- (101) Sc5Ru4Pt surface (space group P4/mmm, No. 123), 9.4 Å film: PET-OMat-S (machine-learned potential) surface energy γ 1.98 J m⁻²
- NaTl2CrCl6 (space group P-3m1), (10-10) surface, 11.9 Å film: r2SCAN largest atomic spin magnetic moment 2.808 μ_B
- TiPtAg (space group P2/m): PBEsol V/N 15.7 Å^3/atom
- Ba2AuIn3Al4 (space group P-4m2), neutral Ba vacancy, 30-atom cell, from the pure elements: r2SCAN+D4 defect formation energy 3.55 eV